First-principles data

MgCrV(PO4)2F2 (space group P-1)
functional: r2SCAN+U
elastic modulus c45: 5.6 GPa
elastic modulus c46: -11.6 GPa
elastic modulus c56: 1.7 GPa